Simulation summary

InGaZnO$_4$ (amorphous, low density, 5.53 g/cm³), O atom (neighbours Ga at 1.86 Å (which has 4 O), In at 2.10 Å (4 O), In at 2.12 Å (5 O); 2.66 Å from the defect) at an O vacancy holding one H (charge 0; as H on metal; the missing O was bonded to 1 In, 1 Ga and 1 Zn; nearest metals Ga at 1.7 Å, Zn at 2.2 Å, In at 2.3 Å, Ga at 2.8 Å and Ga at 3.3 Å) by HSE06 on r²SCAN geometries (remark: not checked against measurements; a learned potential made the glass; it may ionize in a larger cell; this form is never the stable one in HSE06) -> isotropic hyperfine interaction constant of the ¹⁷O nucleus -88.0 MHz, principal ¹⁷O HFCC (smallest in magnitude) -75.0 MHz, intermediate-magnitude principal value of the ¹⁷O hyperfine tensor -76.0 MHz, largest-magnitude principal value of the ¹⁷O hyperfine tensor -114 MHz
gallium zinc oxide (amorphous, 1 Ga per 2 Zn), O atom (neighbours Zn at 1.92 Å (which has 4 O), Zn at 1.97 Å (3 O), Zn at 1.99 Å (4 O), Zn at 2.01 Å (4 O); 3.24 Å from the defect) at an O vacancy holding one H (charge 0; as H on metal; the missing O was bonded to 1 Ga and 3 Zn; nearest metals Ga at 1.7 Å, Zn at 2.0 Å, Zn at 2.8 Å, Zn at 3.1 Å and Ga at 3.5 Å) by LAK on r²SCAN geometries (remark: not checked against measurements; a learned potential made the glass; the structure isn't a minimum in HSE06; it may ionize in a larger cell; this form is never the stable one in HSE06) -> isotropic hyperfine interaction constant of the ¹⁷O nucleus -66.3 MHz, principal ¹⁷O HFCC (smallest in magnitude) -60.9 MHz, intermediate-magnitude principal value of the ¹⁷O hyperfine tensor -61.2 MHz, largest-magnitude principal value of the ¹⁷O hyperfine tensor -76.8 MHz